DFT results

Q: What does DFT-LDA give for a neutral Te vacancy (next to 2 Hf and 1 Zr) in HfZrSe3Te (space group Pm) (24-atom cell) (remark: doubtful: the moment doesn't fit the electron count, so bands are partly filled on this k-mesh)?
A: The calculated ε(lowest unoccupied) − ε(highest occupied) is 0.000 eV.

Q: What does DFT (r2SCAN) give for a neutral Sc monovacancy (site 2 of 2) in ordered Sc0.4In0.6N (space group R3m, No. 160) (supercell size: 30 atoms)?
A: The calculated ε(lowest unoccupied) − ε(highest occupied) is 0.000 eV.